DFT results

PBEsol predicts that orthorhombic Mg14SnSb (Amm2) ((001) in-plane biaxial strain of -1.6%) (remark: doubtful) has an E(ε) − E(0) of 3.507 meV/atom.
SevenNet-0 (machine-learned potential) gives willemite-II Si3N4 (I-43d) (+1% uniaxial strain along [001]) an E(ε) − E(0) of 0.700 meV/atom and a uniaxial stress σ (positive in tension) of 2.315 GPa.
MACE-MPA-0 (machine-learned potential) predicts that orthorhombic CuTaS3 (Pnma) ((001) in-plane biaxial strain of +0.5%) has an E(ε) − E(0) of 0.301 meV/atom and a ⟨σ∥⟩ (tension positive) of 0.470 GPa.
PBE+D3(BJ) predicts that WMoSSe3 (P3m1) (+3% biaxial strain in the (0001) plane, other dimensions held) has an E(ε) − E(0) of 24.50 meV/atom and a ⟨σ∥⟩ (tension positive) of 6.558 GPa.
revPBE predicts that orthorhombic ZrGe2SiO8 (Cmmm) ((001) in-plane biaxial strain of +0.8%) has an E(ε) − E(0) of 1.115 meV/atom and a ⟨σ∥⟩ (tension positive) of 2.123 GPa.
Vashishta (force field) predicts that wurtzite InP (P63mc) (+4.5% uniaxial strain along [0001]) has an E(ε) − E(0) of 17.39 meV/atom and a uniaxial stress σ (positive in tension) of 4.878 GPa.
PET-MAD-S 1.6 (machine-learned potential) gives tetragonal HfNi2Si2 (I4/mmm) ((100) in-plane biaxial strain of +1%) an E(ε) − E(0) of 2.280 meV/atom and a ⟨σ∥⟩ (tension positive) of 2.631 GPa.
MACE-MPA-0+D3(BJ) (machine-learned potential) predicts that tetragonal Cd2ZnSe3 (I-4m2) ((001) in-plane biaxial strain of -3%) has an E(ε) − E(0) of 6.124 meV/atom and a ⟨σ∥⟩ (tension positive) of -1.296 GPa.
PBE gives rhombohedral GaAlO3 (R-3) ((0001) in-plane biaxial strain of -1.5%) an E(ε) − E(0) of 6.918 meV/atom and a ⟨σ∥⟩ (tension positive) of -7.648 GPa.
HSE06 predicts that tetragonal ordered Si0.25Ge0.75 (P-4m2) (-3% biaxial strain in (001), no Poisson relaxation) (remark: doubtful: it includes the strain energy of another functional's geometry) has an E(ε) − E(0) of 31.95 meV/atom.
SevenNet-l3i5 (machine-learned potential) predicts that hexagonal ZrWC2 (P-6m2) (+2.4% biaxial strain in (0001), no Poisson relaxation) has an E(ε) − E(0) of 25.44 meV/atom and a ⟨σ∥⟩ (tension positive) of 13.36 GPa.
Stillinger-Weber (force field) gives trigonal CdZn2S2Se (P3m1) ((0001) in-plane biaxial strain of -2.4%) an E(ε) − E(0) of 11.39 meV/atom and a ⟨σ∥⟩ (tension positive) of -3.422 GPa.
PET-OMAD-S (machine-learned potential) predicts that rhombohedral ordered In0.75Ga0.25As (R3m) (under uniaxial strain of +3.6% in the [0001] direction, other dimensions fixed) has an E(ε) − E(0) of 10.94 meV/atom and a uniaxial stress σ (positive in tension) of 3.531 GPa.
PBE gives a two-dimensional crystal of carbon (C) (both in-plane lattice constants changed by -3%) an E(ε) − E(0) of 65.19 meV/atom and an average in-plane stress (tensile positive) of -13.81 N/m.
PBE+D3(BJ) predicts that Ga2PAs (Pmn21) (-1% biaxial strain in the (001) plane) has an E(ε) − E(0) of 1.748 meV/atom and a ⟨σ∥⟩ (tension positive) of -1.266 GPa.
PBEsol gives monoclinic CuAl2B6 (C2/m) (-3.6% biaxial strain in (001), no Poisson relaxation) (remark: doubtful) an E(ε) − E(0) of 35.56 meV/atom.
MACE-MPA-0 (machine-learned potential) predicts that orthorhombic ordered Sn0.5Ge0.5O2 (Cmmm) (shear strain of +1.8% between the [001] and [010] directions) has an E(ε) − E(0) of 0.912 meV/atom and a stress in shear of 1.460 GPa.
LDA gives rhombohedral AlInPAs (R3m) ((11-20) in-plane biaxial strain of -0.8%) (remark: doubtful: it includes the strain energy of another functional's geometry) an E(ε) − E(0) of -5.422 meV/atom.
PBEsol gives rhombohedral Bi3Sb (R3m) ((0001) in-plane biaxial strain of +1%) an E(ε) − E(0) of 1.668 meV/atom and a ⟨σ∥⟩ (tension positive) of 0.797 GPa.
rigid-ion Morse (force field) gives geikielite (magnesium titanium trioxide) (R-3) ((0001) in-plane biaxial strain of +1%) an E(ε) − E(0) of 2.633 meV/atom and a ⟨σ∥⟩ (tension positive) of 3.907 GPa.
MACE-MPA-0 (machine-learned potential) gives Ga5AlAs6 (C222) (+2% biaxial strain in the (001) plane, other dimensions held) an E(ε) − E(0) of 8.028 meV/atom and a ⟨σ∥⟩ (tension positive) of 2.558 GPa.
PET-OMat-S (machine-learned potential) gives tetragonal Pt2CuIn (P4/mmm) (under uniaxial strain of +2% in the [100] direction, other dimensions fixed) an E(ε) − E(0) of 4.556 meV/atom and a uniaxial stress σ (positive in tension) of 4.396 GPa.
LDA gives ScPb2NbO6 (Pmm2) (+1.6% uniaxial strain along [010], other dimensions held) an E(ε) − E(0) of 2.783 meV/atom and a uniaxial stress σ (positive in tension) of 4.077 GPa.
PBEsol gives ScZnInO4 (R3m) (+2.25% biaxial strain in the (11-20) plane, other dimensions held) (remark: doubtful: two programs disagree under PBEsol) an E(ε) − E(0) of 11.98 meV/atom.
r2SCAN predicts that c-diindium trioxide ((001) in-plane biaxial strain of -2%) has an E(ε) − E(0) of 8.802 meV/atom and a ⟨σ∥⟩ (tension positive) of -5.246 GPa.
r2SCAN gives hexagonal close-packed metallic silver ((0001) in-plane biaxial strain of -3%) (remark: doubtful) an E(ε) − E(0) of 18.85 meV/atom.
PET-OMat-S (machine-learned potential) predicts that monoclinic MnZnS2 (Cm) ((001) in-plane biaxial strain of +1.5%) has an E(ε) − E(0) of 3.435 meV/atom and a ⟨σ∥⟩ (tension positive) of 1.679 GPa.
PBE+D3(BJ) predicts that rhombohedral diantimony trisulfide (Sb2S3) (R-3m) ((0001) in-plane biaxial strain of -1.2%) has an E(ε) − E(0) of 2.390 meV/atom and a ⟨σ∥⟩ (tension positive) of -1.356 GPa.
PET-OMat-S (machine-learned potential) predicts that Hf3CrC2N2 (P4mm) (-0.5% biaxial strain in the (001) plane) has an E(ε) − E(0) of 0.978 meV/atom and a ⟨σ∥⟩ (tension positive) of -2.739 GPa.
spline MEAM (force field) gives 2H-elemental silicon ((0001) in-plane biaxial strain of +2.4%) an E(ε) − E(0) of 16.21 meV/atom and a ⟨σ∥⟩ (tension positive) of 5.391 GPa.
PBEsol predicts that rhombohedral GaAlPSb (R3m) ((10-10) in-plane biaxial strain of +3%) has an E(ε) − E(0) of 17.57 meV/atom and a ⟨σ∥⟩ (tension positive) of 3.693 GPa.
MACE-MPA-0 (machine-learned potential) gives monoclinic YNb (Cm) (under uniaxial strain of -3% in the [100] direction, other dimensions fixed) (remark: doubtful: it relaxed to a cell whose proportions differ from the given one's by over 8%) an E(ε) − E(0) of 8.444 meV/atom and a uniaxial stress σ (positive in tension) of -3.756 GPa.